Cl atom transfer from adsorbed MoCl5 to the Si-terminated Mo3Si(110) surface, leaving MoCl4*
functional: r2SCAN+rVV10//rev-vdW-DF2
remark: this method puts whole depositions too far uphill
reaction energy (each species adsorbed separately): -0.22 eV

wz-ZnO, (0001) film at 0% biaxial strain
functional: DFT-PBEsol
remark: not checked against measurements
electromechanical coupling kt²: 6.9 %